First-principles data

At the HSE level, Ti substituting for Al near the a-Al₂O₃/a-InGaZnO₄ interface (at a depth of 0.5 Å in amorphous Al₂O₃ from interface 2, 4-fold coordinated by O) (remark: one site in one model; one charge is only metastable; this method missed its lab check) shows a transition level above valence band of amorphous InGaZnO4 (+1/0) of 3.77 eV, a transition level below conduction band of amorphous InGaZnO4 (+1/0) of -1.15 eV, a transition level above valence band of amorphous Al2O3 (+1/0) of 3.62 eV and a transition level below conduction band of amorphous Al2O3 (+1/0) of 1.82 eV.
At the HISS level, C on O's site near the interface of amorphous HfO2 on amorphous InGaZnO4 (3.1 Å into the amorphous InGaZnO4 from interface 1) (remark: one site in one model; a metastable level in HSE06; the glass itself may hold the carrier; includes a wider rearrangement of the stack; its depth differs with its charge; the same calculation in HSE06 missed its lab check) shows a transition level above valence band of amorphous InGaZnO4 (+3/+2) of 3.22 eV.
At the TASK level, C on O's site with added H near the interface of amorphous SiO2 on amorphous InGaZnO4 (2.5 Å into the amorphous InGaZnO4 from interface 2) (remark: one site in one model; a metastable level in HSE06; includes a wider rearrangement of the stack; an unsure charge correction; the same calculation in HSE06 missed its lab check) shows a transition level above valence band of amorphous InGaZnO4 (+4/+3) of 1.02 eV.